Simulation summary

hybrid DFT (HSE06) run on w-AlN, V_Al-Zr_Al, charge -1, spin 1/2, about C1 symmetry, nucleus: Al with 4 N at 1.87 to 1.89 Å, 1.87 Å from the atom with the most spin (remark: the sign means little, as η is near 1) finished: quadrupole coupling constant CQ(²⁷Al) = -3.24 MHz, EFG asymmetry parameter η = 0.95